First-principles data

crystal; symmetry; case; functional; remark; result
Bi2S3Sb2SeTe2; Cm; atomically thin sheet, 2 layers; RPBE+D3; -; mean electron mass 0.27 electron masses
SrPtIn2; Cmcm; (001) surface, 8.0 Å film; GGA-PBEsol; -; computed band gap 0.00 eV
CoNiB2; Amm2; -; PET-OMat-S (machine-learned potential); -; "shear modulus (Hill average) 121.5 GPa; Young's modulus (Hill average) 317.7 GPa"
NbP; I4_1md; (110) surface plane, 3.5 Å film; PET-OMAD-S (machine-learned potential); -; surface energy 2.35 J/m²
InN4Sc3; Pmmm; neutral lithium interstitial, 32-atom cell; LDA; doubtful; "net spin moment of the cell 0.083 μB; largest spin moment on one atom 0.004 μB"
Bi2GeSb2SnTe8; -; atomically thin sheet; GGA-PBEsol; -; energy of mixing from GeBiSbTe4 and SnBiSbTe4 as such sheets 1.912 meV/atom
Ge5N8Si; R-3m; neutral germanium monovacancy (6-fold site), 28-atom cell, from the pure elements; MACE-MPA-0 (machine-learned potential); -; defect formation energy 6.68 eV
GaBN2; R3m; -; GGA-PBEsol; -; volume 8.6 Å³ per atom
AgCrSe2; R3m; (11-20) surface plane, 5.6 Å film; GGA-PBEsol; doubtful: it includes the strain energy of another functional's geometry; surface energy 0.64 J/m²
AlH4Li; P-43m; (110) surface plane, 11.3 Å film; HSE; -; computed smallest direct gap 5.035 eV
SnZrGe2Si2N8; Pm; neutral Si-on-Ge antisite (site 2 of 2), 28-atom cell; PBE0@PBE; -; "computed widest gap near the Fermi level 3.823 eV; computed gap between filled and empty levels 3.823 eV"
AuGaLi2; F-43m; (110) surface plane, 4.4 Å film; AM05; -; density of states within about 0.2 eV of the Fermi level 0.266 states/eV per atom
MoP; P-6m2; (11-20) surface, 9.6 Å film; LDA; -; work function 4.80 eV
Bi2Li9Sb; Immm; -; GGA-PBE; -; volume 19.0 Å³ per atom
molybdenite (MoS2); P6_3/mmc; neutral sulfur interstitial, 24-atom cell, S-rich; LDA; doubtful: it includes the strain energy of another functional's geometry; defect formation energy 2.26 eV
Al2GaAs3; Cc; -; GGA-PBEsol; -; mean distance from Al to its 4 nearest neighbours 2.459 Å